DFT results

* monoclinic HfO₂, defect pair of a C-for-O substitution and a Sn-for-Hf substitution, charge +2, on the O site with 3 Hf at 2.04 to 2.14 Å, atom: Sn with 2 O at 2.02 to 2.13 Å and 1 C at 2.09 Å, part of the defect: r2SCAN Bader charge of Sn (ground state) 1.21 e